DFT results

We ran DFT-PBEsol on an isolated Mn adatom on strained Mo(110) (in-plane ε_xx = ε_yy = −1.5%) (remark: not checked against measurements) and found that its hopping diffusion barrier in the easiest direction is 0.305 eV.
When an isolated Ti adatom on strained Cu(110) (in-plane ε_xx = ε_yy = −3%) is calculated with RPBE (remark: not checked against measurements; the adatom is metastable, as it's lower once it enters or rearranges the surface), the hopping diffusion barrier in the easiest direction is 0.125 eV, the hopping diffusion barrier in the second easiest direction is 1.440 eV and the barrier for exchange with a surface atom is 0.086 eV.
When a single Ni adatom on two layers of pseudomorphic Ni on Ru(0001) is calculated with DFT-PBEsol (remark: not checked against measurements; it's partly embedded in the top layer; the added element's arrangement is assumed), the hopping diffusion barrier in the easiest direction is 0.293 eV and the barrier for exchange with a surface atom is 0.101 eV.